Co2CuTa2V [No. 12]
functional: MACE-MPA-0 (machine-learned potential)
formation energy: -0.12 eV per atom

BiCaHMg [No. 129]
functional: DFT (PBEsol)
formation energy: -0.56 eV per atom